{"formula": "OH-terminated amorphous MoO3 (4.1 groups/nm², a model for natively oxidized Mo) relative to OH-terminated amorphous SiO2 (4.1 groups/nm²)", "case": "initial uptake of tricarbonyl(1,3-cyclohexadiene)ruthenium with no inhibitor, precursor at 10 Pa", "xc": "transition-state theory on HSE06-D3(BJ)//r2SCAN+rVV10 (no better than guessing on published processes)", "remark": "r2SCAN+rVV10 missed its lab check on sticking probabilities; first steps on ideal surfaces, not a film's selectivity; one patch of a glass that a learned potential made; the limits are for a further step that takes 1 s or no time; the slab has a lower form; this approach missed its lab check on selectivity; uptake on SiO2 may be too low; uptake on oxidised Mo is rough", "lower limit of log10 of the uptake rate on oxidised Mo over that on SiO2 at 150 °C": -1.4, "lower limit of log10 of the uptake rate on oxidised Mo over that on SiO2 at 250 °C": -3.6, "lower limit of log10 of the uptake rate on oxidised Mo over that on SiO2 at 350 °C": -3.3, "upper bound of the log10 uptake-rate ratio of oxidised Mo to SiO2 at 150 °C": 9.4, "upper bound of the log10 uptake-rate ratio of oxidised Mo to SiO2 at 250 °C": 8.3, "upper bound of the log10 uptake-rate ratio of oxidised Mo to SiO2 at 350 °C": 6.8}